non-crystalline SiCN hydrogenated to 39 at.% H (cell formula Si36N22C28H54), reaction Si-H + CH3OH → Si-OCH3 + H2 of one molecule with one Si-H bond, at one 1.5 Å bond picked as typical, with the attacked Si bonded to 1 H, 1 N and 2 C, and the leaving H to 1 Si, at the transition state; r2SCAN+rVV10 (remark: the glass is a bond-switching model); q_Bader(attacked Si) 2.82 e; partial charge (Bader) on the leaving H -0.60 e; net Bader charge on the reacting molecule's O -1.28 e; net atomic charge of the transferred H from Bader analysis 0.54 e
organosilicate glass (SiCOH) with two methyl groups to three Si (modelled as Si27C18O45H54), reaction Si-CH3 + HF → Si-F + CH4 of one molecule with one Si-CH3 bond, at one 1.84 Å bond picked as typical, with the attacked Si bonded to 3 O and 1 C, and the leaving C to 3 H and 1 Si at angles of 110°, 111° and 111° to the bond, with the molecule beside it, before it reacts; r2SCAN+rVV10 (remark: the glass is a bond-switching model); q_Bader(attacked Si) 3.14 e; partial charge (Bader) on the leaving C -0.81 e; net Bader charge on the reacting molecule's F -0.80 e; net atomic charge of the transferred H from Bader analysis 0.75 e
FSG (SiOF) with 7 at.% F (modeled as Si36F8O68), reaction Si-O + H2 → Si-H + H-O of one molecule with one Si-O bond, at one 1.62 Å bond picked as typical, with the attacked Si bonded to 4 O, and the leaving O to 2 Si at an angle of 142° to the bond, at the transition state; r2SCAN+rVV10 (remark: the glass is a bond-switching model); q_Bader(attacked Si) 3.22 e; partial charge (Bader) on the leaving O -1.54 e; net Bader charge on the reacting molecule's attacking H -0.59 e; net atomic charge of the transferred H from Bader analysis 0.56 e
CaMgSi2O6 in non-crystalline form, reaction Si-O + H2O → Si-OH + H-O of one molecule with one Si-O bond, at one 1.7 Å bond picked for a low transition state, with the attacked Si bonded to 5 O, and the leaving O to 2 Si at an angle of 126° to the bond, with the molecule beside it, before it reacts; r2SCAN+rVV10 (remark: a learned potential made the glass; other bonds change too); q_Bader(attacked Si) 3.25 e; partial charge (Bader) on the leaving O -1.60 e; net Bader charge on the reacting molecule's O -1.40 e; net atomic charge of the transferred H from Bader analysis 0.67 e
Si32C16O48H32 model of organosilicate glass (SiCOH) in which one bridge in four is CH2, reaction Si-O + NH3 → Si-NH2 + H-O of one molecule with one Si-O bond, at one 1.64 Å bond picked as typical, with the attacked Si bonded to 2 O and 2 C, and the leaving O to 2 Si at an angle of 131° to the bond, at the transition state; r2SCAN+rVV10 (remark: the glass is a bond-switching model); q_Bader(attacked Si) 3.00 e; partial charge (Bader) on the leaving O -1.48 e; net Bader charge on the reacting molecule's N -1.53 e; net atomic charge of the transferred H from Bader analysis 0.66 e
amorphous SiOCN containing 11 atomic percent hydrogen (modeled as Si40O40N18C10H14), reaction Si-O + HF → Si-F + H-O of one molecule with one Si-O bond, at one 1.64 Å bond picked for a low product, with the attacked Si bonded to 3 O and 1 C, and the leaving O to 2 Si at an angle of 144° to the bond, with the molecule beside it, before it reacts; r2SCAN+rVV10 (remark: the glass is a bond-switching model); q_Bader(attacked Si) 3.06 e; partial charge (Bader) on the leaving O -1.60 e; net Bader charge on the reacting molecule's F -0.82 e; net atomic charge of the transferred H from Bader analysis 0.72 e
non-crystalline SiO2 of normal mass density from a bond-switching simulation, reaction Si-O + HF → Si-F + H-O of one molecule with one Si-O bond, at one 1.61 Å bond picked as typical, with the attacked Si bonded to 4 O, and the leaving O to 2 Si at an angle of 141° to the bond, at the transition state; r2SCAN+rVV10 (remark: the glass is a bond-switching model; the highest of 2 saddles); q_Bader(attacked Si) 3.27 e; partial charge (Bader) on the leaving O -1.56 e; net Bader charge on the reacting molecule's F -0.82 e; net atomic charge of the transferred H from Bader analysis 0.70 e